[r²SCAN] CuGeLi₂S₄(101) surface (I4̄2m, No. 121): surface energy per unit area = 0.30 J/m²
[r2SCAN+rVV10] BaNd₂S₄(101) surface (Pnma, No. 62): surface energy per unit area = 0.80 J/m²